First-principles data

RPBE predicts that a dangling-bond center Ga2Al≡As• near the interface between Al2O3 and an As-terminated GaAs(001) substrate (1.0 Å into the GaAs from interface 2, the lower As-terminated (001) face of GaAs against Al2O3, total charge 0, reaction: As• + NH3 → As-NH2 + H) (remark: one path at one site in one model; the released atom ends up bonded, not free; not checked against measurements) has an energy barrier from the initial state to the transition state of 1.43 eV.
HISS predicts that a Si dangling bond (backed by two Si and one Ge, a centre of the Pb family) near the interface of SiO2 on Si0.5Ge0.5(001) with the in-plane lattice parameter of the Si0.5Ge0.5 fixed to that of Si (0.9 Å into the Si0.5Ge0.5 from interface 1, total charge 0, reaction: Si-H + HF → Si-F + H2) (remark: one path at one site in one model; not checked against measurements) has an energy barrier from the initial state to the transition state of 1.75 eV.
HSE06 predicts that a Si dangling bond back-bonded to three Si atoms near the HfSiO4/Si(001) interface (0.5 Å into the Si from interface 2, the lower (001) face of Si against HfSiO4, total charge -1, reaction: Si-H + H in a bond of the channel → bare Si + H2) (remark: one path at one site in one model; the bonds that change differ from those named; this method missed its lab check) has an energy barrier from the initial state to the transition state of 1.34 eV, an energy of the transition state relative to the final state of 1.00 eV and an energy difference between final and initial states, E_f − E_i of 0.34 eV.
HISS predicts that a trivalent silicon defect bonded to three oxygen atoms near the SiO2/Si(001) interface in model 2 (2.6 Å into the amorphous SiO2 from interface 1, total charge 0, reaction: Si-H + H2S → Si-SH + H2) (remark: one path at one site in one model; more than one step, with one saddle converged; not checked against measurements) has an energy barrier from the initial state to the transition state of 2.63 eV and an energy of the transition state relative to the final state of 2.44 eV.
r²SCAN predicts that near-interfacial oxygen vacancy in the SiO2/Ge(001) system (0.5 Å into the amorphous SiO2 from interface 1, total charge +1, reaction: Si-H-Ge → Si-Ge + H on a nearby anion) (remark: one path at one site in one model; not checked against measurements) has an energy barrier from the initial state to the transition state of 1.73 eV.
HSE06 gives a Ga dangling bond (backed by three As) near the interface of Al2O3 on In0.5Ga0.5As(110) (1.2 Å into the In0.5Ga0.5As from interface 1, the upper (110) face of In0.5Ga0.5As against Al2O3, total charge 0, reaction: Ga• + H2O → Ga-OH + H) (remark: one path at one site in one model; the released atom ends up bonded, not free; a carrier stays in the bands, so the reacting atoms have another charge; not checked against measurements) an energy barrier from the initial state to the transition state of 0.33 eV, an energy of the transition state relative to the final state of 1.10 eV and an energy difference between final and initial states, E_f − E_i of -0.77 eV.
RPBE predicts that an N DB with three Ga back bonds near the SiO2/Al0.25Ga0.75N interfaces on the polar faces (0.9 Å into the Al0.25Ga0.75N from interface 2, the N face, (000-1), of Al0.25Ga0.75N against SiO2, total charge 0, reaction: N-H + H′2 → N-H′ + HH′) (remark: one path at one site in one model; not checked against measurements) has an energy barrier from the initial state to the transition state of 2.66 eV, an energy of the transition state relative to the final state of 2.66 eV and an energy difference between final and initial states, E_f − E_i of 0.00 eV.
r²SCAN gives a Ga DB backed by three As atoms near the GaAs(110)/HfO2 interface (1.0 Å into the GaAs from interface 1, the upper (110) face of GaAs against HfO2, total charge +1, reaction: Ga-H + H on an anion → bare Ga + H2) (remark: one path at one site in one model; the reactants have a lower arrangement; not checked against measurements) an energy barrier from the initial state to the transition state of 0.44 eV and an energy difference between final and initial states, E_f − E_i of 0.13 eV.
HISS gives silicon dangling bond with two Si neighbors and one O neighbor, near the interface between Si(001) and HfO2 (0.4 Å into the Si from interface 1, the upper (001) face of Si against HfO2, total charge 0, reaction: Si-H + HF → Si-F + H2) (remark: one path at one site in one model; not checked against measurements) an energy barrier from the initial state to the transition state of 0.78 eV, an energy of the transition state relative to the final state of 1.86 eV and an energy difference between final and initial states, E_f − E_i of -1.08 eV.
r²SCAN+rVV10 predicts that a carbon dangling bond with three silicon back bonds near the interface between SiO2 and the polar surfaces of 4H-SiC (0.8 Å into the 4H-SiC from interface 2, the C face, (000-1), of 4H-SiC against SiO2, total charge 0, reaction: C-H + HF → C-F + H2) (remark: one path at one site in one model; an end point may not be fully relaxed; not checked against measurements) has an energy barrier from the initial state to the transition state of 4.99 eV, an energy of the transition state relative to the final state of 2.86 eV and an energy difference between final and initial states, E_f − E_i of 2.13 eV.
RPBE gives an O vacancy in the near-interface region of SiO2 on polar-face GaN (3.0 Å into the amorphous SiO2 from interface 1, the Ga face, (0001), of GaN against SiO2, total charge 0, reaction: among the atoms of Si-Si + HF, a step that breaks Ga-F, Si-Si and O-H and forms Ga-H, Si-F and Si-F) (remark: one path at one site in one model; a more direct path may be much lower; more than one step, with one saddle converged; not checked against measurements) an energy barrier from the initial state to the transition state of 1.21 eV and an energy of the transition state relative to the final state of 2.17 eV.
HISS gives threefold-coordinated Si with back bonds to one Ge, one O and one Si near the interface of HfO2/SiO2 on Si-strained Si0.5Ge0.5(001) (0.7 Å into the Si0.5Ge0.5 from interface 1, the upper (001) face of Si0.5Ge0.5 against SiO2, total charge 0, reaction: Si-H → bare Si + H in a nearby bond) (remark: one path at one site in one model; the same calculation in HSE06 missed its lab check) an energy barrier from the initial state to the transition state of 3.43 eV, an energy of the transition state relative to the final state of 0.95 eV and an energy difference between final and initial states, E_f − E_i of 2.49 eV.
r²SCAN predicts that a near-interface Al-O bond (regular, non-defective) in the Al2O3/GaN(0001) stack (1.1 Å into the amorphous Al2O3 from interface 2, the N face, (000-1), of GaN against Al2O3, total charge 0, reaction: among the atoms of Al-O + HF, a step that breaks Al-O and O-H and forms Al-O and O-H) (remark: one path at one site in one model; a more direct path may be much lower; more than one step, with one saddle converged; not checked against measurements) has an energy barrier from the initial state to the transition state of 2.38 eV and an energy of the transition state relative to the final state of 1.99 eV.
r²SCAN+rVV10 predicts that vacant O site near the boundary between non-crystalline Al2O3 and non-crystalline InGa3Zn2O8 (2.3 Å into the amorphous InGa3Zn2O8 from interface 2, total charge 0, reaction: the O vacancy + H2 → 2 H on its cations) (remark: one path at one site in one model; only one step of a longer route, starting from an intermediate; not checked against measurements) has an energy barrier from the initial state to the transition state of 0.44 eV, an energy of the transition state relative to the final state of 1.34 eV and an energy difference between final and initial states, E_f − E_i of -0.90 eV.
HISS predicts that an O vacancy near the interface of Al2O3 on In-terminated InAs(001) (0.4 Å into the amorphous Al2O3 from interface 1, the upper cation-terminated (001) face of InAs against Al2O3, total charge 0, reaction: the O vacancy + H2 → 2 H on its cations) (remark: one path at one site in one model; the H2 is bound to the site; an end point may not be fully relaxed; may include a change elsewhere in the stack; the reactants have a lower arrangement; not checked against measurements) has an energy barrier from the initial state to the transition state of 0.19 eV and an energy difference between final and initial states, E_f − E_i of -0.95 eV.
RPBE gives near-interfacial oxygen vacancy in the Si4O5N2/Si(001) system (1.3 Å into the Si from interface 2, total charge 0, reaction: Si-Si + H2 → Si-H + H-Si) (remark: one path at one site in one model; not checked against measurements) an energy barrier from the initial state to the transition state of 0.98 eV, an energy of the transition state relative to the final state of 1.28 eV and an energy difference between final and initial states, E_f − E_i of -0.30 eV.
HSE06 gives an O vacancy near the amorphous SiO2/β-Ga2O3(-201) interface (5.1 Å into the amorphous SiO2 from interface 1, total charge 0, reaction: Si-Si + H2 → Si-H + H-Si) (remark: one path at one site in one model; the reactants have a lower arrangement; not checked against measurements) an energy barrier from the initial state to the transition state of 1.78 eV and an energy difference between final and initial states, E_f − E_i of -0.83 eV.
HSE06 predicts that a Si dangling bond backed by two Si and one Ge near the interface of the HfO2/SiO2 stack on Si0.75Ge0.25(001) strained to Si (0.4 Å into the Si0.75Ge0.25 from interface 1, the upper (001) face of Si0.75Ge0.25 against SiO2, total charge -1, reaction: Si-H + H in a bond of the channel → bare Si + H2) (remark: one path at one site in one model; the bonds that change differ from those named; this method missed its lab check) has an energy barrier from the initial state to the transition state of 1.08 eV, an energy of the transition state relative to the final state of 1.33 eV and an energy difference between final and initial states, E_f − E_i of -0.24 eV.
HSE06 predicts that a near-interface Al-O bond (regular, non-defective) in the Al2SiO5/GaN(0001) stack (1.4 Å into the amorphous Al2SiO5 from interface 1, the Ga face, (0001), of GaN against Al2SiO5, total charge 0, reaction: Al-O + H2 → Al-H + H-O) (remark: one path at one site in one model; the bonds that change differ from those named; not checked against measurements) has an energy barrier from the initial state to the transition state of 2.58 eV, an energy of the transition state relative to the final state of 0.62 eV and an energy difference between final and initial states, E_f − E_i of 1.95 eV.
r²SCAN+rVV10 predicts that a regular Si-Si bond near the SiO2/relaxed Si0.25Ge0.75(001) interface (0.7 Å into the Si0.25Ge0.75 from interface 2, total charge 0, reaction: Si-Si + HF → Si-F + H-Si) (remark: one path at one site in one model; an end point may not be fully relaxed; not checked against measurements) has an energy barrier from the initial state to the transition state of 1.64 eV, an energy of the transition state relative to the final state of 1.75 eV and an energy difference between final and initial states, E_f − E_i of -0.12 eV.
HSE06 gives a Ge dangling bond back-bonded to three Ge atoms near the Al2O3/Ge(001) interface (0.7 Å into the Ge from interface 1, the upper (001) face of Ge against Al2O3, total charge 0, reaction: Ge-H → H in one of that atom's back bonds) (remark: one path at one site in one model; a route with other bond changes is lower; not checked against measurements) an energy barrier from the initial state to the transition state of 1.09 eV and an energy of the transition state relative to the final state of 0.53 eV.
HSE06 gives a regular Si-O bond near the interface of monoclinic HfO2(001) on amorphous SiO2 (0.6 Å into the amorphous SiO2 from interface 2, total charge 0, reaction: Si-O + H2 → Si-H + H-O) (remark: one path at one site in one model; the bonds that change differ from those named; not checked against measurements) an energy barrier from the initial state to the transition state of 3.01 eV, an energy of the transition state relative to the final state of 0.98 eV and an energy difference between final and initial states, E_f − E_i of 2.03 eV.
r²SCAN gives an N dangling bond (backed by two Ga and one Al) near the interface of Si3N4 on the polar faces of Al0.25Ga0.75N (1.0 Å into the Al0.25Ga0.75N from interface 2, the N face, (000-1), of Al0.25Ga0.75N against Si3N4, total charge 0, reaction: N-H → bare N + H on a nearby anion) (remark: one path at one site in one model; the bonds that change differ from those named; not checked against measurements) an energy barrier from the initial state to the transition state of 0.67 eV, an energy of the transition state relative to the final state of 1.23 eV and an energy difference between final and initial states, E_f − E_i of -0.57 eV.
HSE06 predicts that a near-interface Ge dangling bond with three Ge–Si back bonds in the SiO2/unstrained Si0.75Ge0.25(001) system (0.5 Å into the Si0.75Ge0.25 from interface 2, total charge 0, reaction: Ge• + H2O → Ge-OH + H) (remark: one path at one site in one model; the released atom ends up bonded, not free; not checked against measurements) has an energy barrier from the initial state to the transition state of 1.92 eV.
HISS gives a non-defective N atom near the Si3N4/Si(001) interface (2.0 Å into the amorphous Si3N4 from interface 2, total charge +1, reaction: H in a bond of the channel → H on the interface's N) (remark: one path at one site in one model; not checked against measurements) an energy barrier from the initial state to the transition state of 2.33 eV, an energy of the transition state relative to the final state of 2.05 eV and an energy difference between final and initial states, E_f − E_i of 0.28 eV.
HISS gives an O vacancy near the interface of amorphous ZrO2 on amorphous Al2O3 (0.6 Å into the amorphous ZrO2 from interface 1, total charge +2, reaction: H in the O vacancy + H on a nearby anion → the vacancy + H2) (remark: one path at one site in one model; the reactants have a lower arrangement; not checked against measurements) an energy barrier from the initial state to the transition state of 0.13 eV.